Task: estimate the G0W0 with the Bethe-Salpeter equation (from r2SCAN) result for CdCa7O8 in P4/mmm.
Answer: theoretical optical energy gap from BSE on top of G0W0 3.85 eV and theoretical exciton binding energy E_b accounted for in the optical band gap 0.31 eV